First-principles data

formula; system; functional; electron affinity (EA) [eV]
AlBN2; (11-20)-oriented film, ≈7-Å-thick layer; HSE06@PBE; 2.17